First-principles data

Calculations on Hf3Mo2ReGe3 in Amm2 with r²SCAN with the coupling to phonons yield a γ (r2SCAN) of 42.32 mJ/(mol K²).
With Boltzmann equation in PET-MAD, on a structure that the potential relaxed and DFT didn't, we obtain for vacancy-ordered double perovskite cesium hafnium chloride (temperature: 300) an average fractional linewidth Γ/ω at T = 300 K from the phonon BTE with an ML potential of 11.3 %.
Calculations on TiAl₂Si in I4/mmm, No. 139 with DFT-PBEsol yield a density ρ of 3.67 g cm⁻³ and a DOS at EF of 0.52 per eV per atom.
Calculations on K₂Li₂Be₃F₁₀ in P2₁2₁2, No. 18 with r²SCAN+rVV10 yield an εs of 4.4.
With DFT (r2SCAN), we obtain for ZrRhBe₂ in Fm-3m, No. 225 a formation energy per atom of -0.44 eV atom⁻¹.
Calculations on LuRu₂Ge₂ in I4/mmm, No. 139 with DFT (r2SCAN) yield a volume per atom of 17.2 Å^3/atom.
With DFT (r2SCAN), we obtain for CsSbB₂O₆ in Pna2₁, No. 33 a volume per atom of 13.6 Å^3/atom.
With rev-vdW-DF2, we obtain for NaZn₄P₃ in R-3m, No. 166 a formation energy per atom of -0.29 eV atom⁻¹.